## MoOBr adsorbed on Si-terminated Mo3Si(110)
detailed balance with unit sticking on r2SCAN+rVV10//rev-vdW-DF2 results
remark: the same calculation in rev-vdW-DF2 missed its lab check on binding energies
log10(kd/s⁻¹) for desorption at 200 °C: -35.5
log10(kd/s⁻¹) for desorption at 300 °C: -26.1
log10(kd/s⁻¹) for desorption at 400 °C: -19.5

## CH3OH adsorption on Ni-terminated δ-Ni2Si(100), axes ordered b < a < c
detailed balance with unit sticking on r2SCAN+rVV10//rev-vdW-DF2 results
remark: the same calculation in rev-vdW-DF2 missed its lab check on binding energies
log10(kd/s⁻¹) for desorption at 200 °C: 6.2
log10(kd/s⁻¹) for desorption at 300 °C: 7.8
log10(kd/s⁻¹) for desorption at 400 °C: 9.0

## TiCl3 adsorbed on Si-terminated C49-TiSi2(021) (axes a < c < b)
detailed balance with unit sticking on optB88-vdW//rev-vdW-DF2 results
remark: the same calculation in rev-vdW-DF2 missed its lab check on binding energies; the surface itself rearranges
log10(kd/s⁻¹) for desorption at 200 °C: -7.3
log10(kd/s⁻¹) for desorption at 300 °C: -2.9
log10(kd/s⁻¹) for desorption at 400 °C: 0.2

## CF4 adsorbed on Cu(111)
detailed balance with unit sticking on r2SCAN+rVV10//rev-vdW-DF2 results
remark: the same calculation in rev-vdW-DF2 missed its lab check on binding energies
log10(kd/s⁻¹) for desorption at 200 °C: 12.9
log10(kd/s⁻¹) for desorption at 300 °C: 13.1
log10(kd/s⁻¹) for desorption at 400 °C: 13.2

## Mo(110) with adsorbed H2O
detailed balance with unit sticking on rev-vdW-DF2 results
remark: this method missed its lab check on binding energies
log10(kd/s⁻¹) for desorption at 200 °C: 8.4
log10(kd/s⁻¹) for desorption at 300 °C: 9.4
log10(kd/s⁻¹) for desorption at 400 °C: 10.2

## NO adsorbed on Co/Si-terminated CoSi(100)
detailed balance with unit sticking on optB88-vdW//rev-vdW-DF2 results
remark: the same calculation in rev-vdW-DF2 missed its lab check on binding energies
log10(kd/s⁻¹) for desorption at 200 °C: -9.5
log10(kd/s⁻¹) for desorption at 300 °C: -5.1
log10(kd/s⁻¹) for desorption at 400 °C: -2.0

## TiI3 adsorbed on Al-terminated Al3Ti(110)
detailed balance with unit sticking on r2SCAN+rVV10//rev-vdW-DF2 results
remark: the same calculation in rev-vdW-DF2 missed its lab check on binding energies
log10(kd/s⁻¹) for desorption at 200 °C: -13.5
log10(kd/s⁻¹) for desorption at 300 °C: -8.1
log10(kd/s⁻¹) for desorption at 400 °C: -4.3

## Ru(0001) with adsorbed RuF5
detailed balance with unit sticking on r2SCAN+rVV10//rev-vdW-DF2 results
remark: the same calculation in rev-vdW-DF2 missed its lab check on binding energies
log10(kd/s⁻¹) for desorption at 200 °C: -33.4
log10(kd/s⁻¹) for desorption at 300 °C: -24.4
log10(kd/s⁻¹) for desorption at 400 °C: -18.1

## HMe-amd adsorbed on Si-terminated IrSi(011) (axes b < a < c), HMe-amd: N,N'-dimethylacetamidine
detailed balance with unit sticking on r2SCAN+rVV10//rev-vdW-DF2 results
remark: the same calculation in rev-vdW-DF2 missed its lab check on binding energies
log10(kd/s⁻¹) for desorption at 200 °C: -8.0
log10(kd/s⁻¹) for desorption at 300 °C: -3.5
log10(kd/s⁻¹) for desorption at 400 °C: -0.4

## AlHI2 on Al/Sc-terminated Al3Sc(111)
detailed balance with unit sticking on RPBE//rev-vdW-DF2 results
remark: the same calculation in rev-vdW-DF2 missed its lab check on binding energies; some starts fell apart, so it may be short-lived
log10(kd/s⁻¹) for desorption at 200 °C: 4.4
log10(kd/s⁻¹) for desorption at 300 °C: 6.5
log10(kd/s⁻¹) for desorption at 400 °C: 8.0

## Ir(111) with adsorbed BHCl2
detailed balance with unit sticking on rev-vdW-DF2 results
remark: this method missed its lab check on binding energies; some starts fell apart, so it may be short-lived
log10(kd/s⁻¹) for desorption at 200 °C: 4.0
log10(kd/s⁻¹) for desorption at 300 °C: 6.2
log10(kd/s⁻¹) for desorption at 400 °C: 7.8

## W(110) with adsorbed AlBr
detailed balance with unit sticking on optB88-vdW//rev-vdW-DF2 results
remark: the same calculation in rev-vdW-DF2 missed its lab check on binding energies
log10(kd/s⁻¹) for desorption at 200 °C: -13.0
log10(kd/s⁻¹) for desorption at 300 °C: -8.0
log10(kd/s⁻¹) for desorption at 400 °C: -4.5